Simulation summary

R-phase BFO, neutral Bi monovacancy (V$_\text{Bi}$), calculated in a cell of 30 atoms by DFT (PBE) → average nearest-neighbor outward relaxation at the defect site 0.249 angstrom, maximum displacement of a host atom from its unrelaxed position 0.382 angstrom
Cu2InGaO4 [P-6m2], neutral Ga-on-Cu antisite (site 1 of 3), 48-atom cell by DFT (PBE) → average nearest-neighbor outward relaxation at the defect site 0.023 angstrom, maximum displacement of a host atom from its unrelaxed position 0.090 angstrom
trigonal MgZnO$_{2}$ [P3m1, trigonal], neutral Zn monovacancy (V$_\text{Zn}$) (site 3 of 3), calculated in a cell of 48 atoms by DFT (r2SCAN) → average nearest-neighbor outward relaxation at the defect site 0.108 angstrom, maximum displacement of a host atom from its unrelaxed position 0.135 angstrom
rhombohedral RuNiGe$_{4}$ [R$\bar{3}$m, rhombohedral], neutral antisite Ge on the Ni sublattice (Ge$_\text{Ni}$), calculated in a cell of 24 atoms by DFT (PBEsol) → average nearest-neighbor outward relaxation at the defect site 0.157 angstrom, maximum displacement of a host atom from its unrelaxed position 0.159 angstrom
rhombohedral Ti$_{2}$CN [R$\bar{3}$m, rhombohedral], neutral Ti monovacancy (V$_\text{Ti}$), calculated in a cell of 28 atoms by DFT (PBE) → average nearest-neighbor outward relaxation at the defect site 0.079 angstrom, maximum displacement of a host atom from its unrelaxed position 0.100 angstrom
trigonal TiSnSe$_{4}$ [P3m1, trigonal], neutral Se monovacancy (V$_\text{Se}$) (site 2 of 4), calculated in a cell of 24 atoms by rVV10 → average nearest-neighbor outward relaxation at the defect site 0.014 angstrom, maximum displacement of a host atom from its unrelaxed position 0.264 angstrom
trigonal SnSi$_{5}$Ge$_{6}$ [P3m1, trigonal], neutral Ge monovacancy (V$_\text{Ge}$) (site 5 of 6), calculated in a cell of 48 atoms by DFT (r2SCAN) → average nearest-neighbor outward relaxation at the defect site -0.356 angstrom, maximum displacement of a host atom from its unrelaxed position 0.480 angstrom
hexagonal CdZnS$_{2}$ [P6$_{3}$mc, hexagonal], neutral antisite Cd on the Zn sublattice (Cd$_\text{Zn}$), calculated in a cell of 32 atoms by DFT (PBE) → average nearest-neighbor outward relaxation at the defect site 0.137 angstrom, maximum displacement of a host atom from its unrelaxed position 0.169 angstrom
CN<sub>2</sub>Nb<sub>2</sub>W [Amm2], neutral missing niobium atom (v<sub>Nb</sub>) (next to 2 C and 4 N), 30-atom host supercell by DFT (PBEsol) → average nearest-neighbor outward relaxation at the defect site 0.117 angstrom, maximum displacement of a host atom from its unrelaxed position 0.157 angstrom
B19 TiPt [Pmma], neutral Ti-on-Pt antisite, 32-atom cell by DFT (r2SCAN) → average nearest-neighbor outward relaxation at the defect site 0.052 angstrom, maximum displacement of a host atom from its unrelaxed position 0.149 angstrom
ScAl3O6 [R3], neutral Al vacancy (site 3 of 3), 40-atom cell by DFT (PBEsol) → average nearest-neighbor outward relaxation at the defect site 0.170 angstrom, maximum displacement of a host atom from its unrelaxed position 0.217 angstrom
hexagonal Li$_{2}$Fe$_{3}$VO$_{8}$ [P6$_{3}$mc, hexagonal], neutral antisite vanadium on the Fe sublattice, calculated in a cell of 28 atoms by DFT (PBEsol) (remark: doubtful) → average nearest-neighbor outward relaxation at the defect site 0.020 angstrom, maximum displacement of a host atom from its unrelaxed position 0.128 angstrom
monoclinic Ga$_{2}$AlBN$_{4}$ [Pm, monoclinic], neutral B monovacancy (V$_\text{B}$), calculated in a cell of 32 atoms by DFT (PBEsol) → average nearest-neighbor outward relaxation at the defect site 0.378 angstrom, maximum displacement of a host atom from its unrelaxed position 0.518 angstrom
trigonal TiPtS$_{4}$ [P$\bar{3}$m1, trigonal], neutral antisite Ti on the S sublattice (Ti$_\text{S}$) (next to 3 Ti), calculated in a cell of 24 atoms by PBE+D3(BJ) → average nearest-neighbor outward relaxation at the defect site 0.049 angstrom, maximum displacement of a host atom from its unrelaxed position 0.102 angstrom
tetragonal potassium tetrabromoplatinate (K$_{2}$PtBr$_{4}$) [P4/mmm, tetragonal], neutral Pt monovacancy (V$_\text{Pt}$), biaxially strained by +2.4% in the (001) plane (ordered-cell indices), supercell of 28 atoms by DFT (PBE) → average nearest-neighbor outward relaxation at the defect site 0.434 angstrom, maximum displacement of a host atom from its unrelaxed position 0.434 angstrom
monoclinic La$_{2}$Pd$_{2}$ZnSn [Pc, monoclinic], neutral antisite La on the Zn sublattice (La$_\text{Zn}$), calculated in a cell of 24 atoms by DFT (PBEsol) → average nearest-neighbor outward relaxation at the defect site -0.073 angstrom, maximum displacement of a host atom from its unrelaxed position 0.757 angstrom
rhombohedral MnBi$_{2}$Te$_{4}$ [R$\bar{3}$m, rhombohedral], neutral antisite Bi on the Te sublattice (Bi$_\text{Te}$) (next to 3 Bi), calculated in a cell of 28 atoms by PBE+D3(BJ) → average nearest-neighbor outward relaxation at the defect site -0.090 angstrom, maximum displacement of a host atom from its unrelaxed position 0.095 angstrom
NbMo2S3Se3 [P3m1], neutral S-on-Mo antisite (site 1 of 2), 36-atom cell by PBE+D3(BJ) → average nearest-neighbor outward relaxation at the defect site 0.078 angstrom, maximum displacement of a host atom from its unrelaxed position 0.125 angstrom
hexagonal Ti$_{5}$Ga$_{4}$ [P6$_{3}$/mcm, hexagonal], neutral Ti monovacancy (V$_\text{Ti}$) (11-fold site), calculated in a cell of 36 atoms by DFT (r2SCAN) → average nearest-neighbor outward relaxation at the defect site -0.097 angstrom, maximum displacement of a host atom from its unrelaxed position 0.452 angstrom
hexagonal tungsten disulphide (WS$_{2}$) [P6$_{3}$/mmc, hexagonal], neutral W monovacancy (V$_\text{W}$), calculated in a cell of 24 atoms by PBE+D3(BJ) → average nearest-neighbor outward relaxation at the defect site -0.001 angstrom, maximum displacement of a host atom from its unrelaxed position 0.077 angstrom
tetragonal LaPdGa$_{6}$ [P4/mmm, tetragonal], neutral La monovacancy (V$_\text{La}$), calculated in a cell of 32 atoms by DFT (PBE) → average nearest-neighbor outward relaxation at the defect site -0.031 angstrom, maximum displacement of a host atom from its unrelaxed position 0.093 angstrom
trigonal W$_{3}$MoSSe$_{7}$ [P3m1, trigonal], neutral Se monovacancy (V$_\text{Se}$) (site 5 of 7), calculated in a cell of 36 atoms by PBE+D3(BJ) → average nearest-neighbor outward relaxation at the defect site -0.023 angstrom, maximum displacement of a host atom from its unrelaxed position 0.046 angstrom
orthorhombic Hf$_{4}$Zr$_{3}$Sn [Pmm2, orthorhombic], neutral Zr monovacancy (V$_\text{Zr}$) (site 3 of 3), calculated in a cell of 32 atoms by DFT (PBEsol) → average nearest-neighbor outward relaxation at the defect site -0.040 angstrom, maximum displacement of a host atom from its unrelaxed position 0.140 angstrom
Y2InN3 [P-3m1], neutral Y-on-In antisite, 24-atom cell by DFT (r2SCAN) → average nearest-neighbor outward relaxation at the defect site 0.014 angstrom, maximum displacement of a host atom from its unrelaxed position 0.040 angstrom
IrCo2 [P-3m1], neutral Co vacancy, 27-atom cell by DFT (PBEsol) (remark: not the ground state) → average nearest-neighbor outward relaxation at the defect site 0.000 angstrom, maximum displacement of a host atom from its unrelaxed position 0.038 angstrom
tetragonal Al$_{3}$As$_{2}$Sb [I$\bar{4}$m2, tetragonal], neutral antisite Al on the Sb sublattice (Al$_\text{Sb}$), calculated in a cell of 30 atoms by DFT (r2SCAN) → average nearest-neighbor outward relaxation at the defect site -0.057 angstrom, maximum displacement of a host atom from its unrelaxed position 0.149 angstrom
WMo3S4Se4 [Cm], neutral S vacancy (site 3 of 4), 24-atom cell by PBE+D3(BJ) → average nearest-neighbor outward relaxation at the defect site -0.031 angstrom, maximum displacement of a host atom from its unrelaxed position 0.057 angstrom
tetragonal In$_{2}$SbAs [P$\bar{4}$m2, tetragonal], neutral Sb monovacancy (V$_\text{Sb}$), calculated in a cell of 32 atoms by DFT (PBE) → average nearest-neighbor outward relaxation at the defect site -0.208 angstrom, maximum displacement of a host atom from its unrelaxed position 0.654 angstrom
orthorhombic SnGeO$_{4}$ [Cmmm, orthorhombic], neutral Ge monovacancy (V$_\text{Ge}$), calculated in a cell of 24 atoms by DFT (PBE) → average nearest-neighbor outward relaxation at the defect site 0.153 angstrom, maximum displacement of a host atom from its unrelaxed position 0.249 angstrom
3C-carborundum, neutral C monovacancy (V$_\text{C}$), calculated in a cell of 54 atoms by DFT (PBE) → average nearest-neighbor outward relaxation at the defect site 0.022 angstrom, maximum displacement of a host atom from its unrelaxed position 0.022 angstrom
hexagonal barium cobaltate, neutral Co monovacancy (V$_\text{Co}$), calculated in a cell of 30 atoms by DFT (PBEsol) → average nearest-neighbor outward relaxation at the defect site 0.171 angstrom, maximum displacement of a host atom from its unrelaxed position 0.209 angstrom
HfSnSe2Te2 [Pm], neutral Se vacancy (next to 1 Hf and 2 Sn), 24-atom cell by r2SCAN+D3(BJ) → average nearest-neighbor outward relaxation at the defect site 0.002 angstrom, maximum displacement of a host atom from its unrelaxed position 0.820 angstrom